Computed values

[LAK on r2SCAN geometries] a-InGaZnO4 at a low density of 5.24 g/cm³, O atom (bonded to 1 In and 2 Ga at 1.81 to 2.08 Å), defect-free, quenched sample 6 (remark: such values missed their lab check; a learned potential made the glass): quadrupole coupling C_Q of ¹⁷O = 4.73 MHz